Simulation summary

With r2SCAN+rVV10, we obtain for Na2CO3·10H2O in Cc a calculated band-gap energy of 5.0 eV. Calculations on Tl3Cu2CdF9 in P-3m1 with r2SCAN meta-GGA yield a first-neighbor distance r(Cu–F) of 2.02 Å, a first-neighbor distance r(Cd–F) of 2.22 Å and a first-neighbor distance r(Tl–F) of 2.92 Å. With r2SCAN+U, we obtain for AlNiTeO6 in P42nm an effective mass of electrons of 3.80 m_e. With r2SCAN+rVV10 shifted to the HSE06 gap, we obtain for AlGaMgTe4 in I-4 a calculated onset energy in excess of the band gap Eg of 0.44 eV, a lowest photon energy with direct absorption coefficient α_dir ≥ 10 μm⁻¹ of 2.82 eV, an α at 589 nm (direct transitions only) of 0.00 per μm and a photovoltaic efficiency limit of a 0.5 μm film from direct optical transitions of 8.7 %. With r2SCAN+rVV10, we obtain for BaLa5Se6 in C2/m a lightness (L*) of 56, a CIELAB a* of -9, a b* (CIELAB color) of 32 and a CIELAB chroma of 34. Calculations on ZnYb2Se4 in Fd-3m with r2SCAN+rVV10 yield a centroid of the occupied Se 4p PDOS (EF = 0) of -1.87 eV. With r2SCAN+rVV10, we obtain for Ag3CuBa2Sb4 in P-4m2 a Sb 5s electron count per atom (filled states) of 1.8, a centroid of the occupied Sb 5s PDOS (EF = 0) of -9.33 eV, a Sb 5p electron count per atom (filled states) of 4.1 and a centroid of the occupied Sb 5p PDOS (EF = 0) of -2.74 eV. Calculations on Mg3Ca5Sr in P63/mcm with r2SCAN meta-GGA yield a lightness (L*) of 84, a CIELAB a* of 2, a b* (CIELAB color) of 5 and a CIELAB chroma of 5. Calculations on Mg5Y in P6/mmm with r2SCAN meta-GGA yield a mean Bader atomic volume of yttrium of 24.6 Å3 and a mean Bader atomic volume of magnesium of 15.4 Å3. With r2SCAN meta-GGA, we obtain for Zr2C in P42/mnm an ε2^inter(3 eV) of 9.6 and an ε2^inter(5 eV) of 9.5. With r2SCAN meta-GGA, we obtain for Fe4MgB4 in P42/n an average net Bader charge per Mg atom of 1.67 e, an average net Bader charge per Fe atom of 0.24 e and an average net Bader charge per B atom of -0.66 e. With r2SCAN meta-GGA, we obtain for AgVTi2 in P4/mmm a volume-normalized absorption cross section of a small nanosphere in water (400–700 nm) of 12 μm²/μm³ and a volume-normalized absorption cross section of a small nanosphere in water (700–1350 nm) of 4.9 μm²/μm³.